compound & space group & system & functional & remark & result \\
\hline
Mo & #229 & randomly located nitrogen interstitial defects (N_i), N$_{defects}$/N$_{sites}$ = 12.0/100 & GGA-PBEsol & - & closest N···N contact 2.63 Å; minimum N–Mo nearest-neighbor distance 1.90 Å; closest Mo···Mo contact 2.46 Å \\
NiSi$_2$ & #225 & randomly located nitrogen interstitial defects (N_i), N$_{defects}$/N$_{sites}$ = 12.1/100 & GGA-PBEsol & not fully relaxed & closest N···N contact 2.60 Å; minimum N–Ni nearest-neighbor distance 1.80 Å; minimum N–Si nearest-neighbor distance 1.66 Å; closest Ni···Ni contact 2.73 Å; minimum Ni–Si nearest-neighbor distance 2.14 Å; closest Si···Si contact 2.35 Å \\
Ti & #194 & randomly located nitrogen interstitial defects (N_i), N$_{defects}$/N$_{sites}$ = 6.2/100 & GGA-PBEsol & - & closest N···N contact 2.93 Å; minimum N–Ti nearest-neighbor distance 2.03 Å; closest Ti···Ti contact 2.77 Å \\
structurally amorphous Mo$_{80}$N$_{20}$ & - & prepared by the melt-quenching technique & GGA-PBEsol & a learned potential made the glass & smallest distance between two nitrogen atoms 2.54 Å; d$_{min}$(N–Mo) 1.93 Å; smallest distance between two molybdenum atoms 2.38 Å \\